Within HSE, Pt5Zn3V (Imm2) (remark: doubtful: the cell and its end members may not have kept one structure) is found to have a formation energy referenced to the I4/mmm phases of VZn8 and VPt8 of -304.3 meV/atom.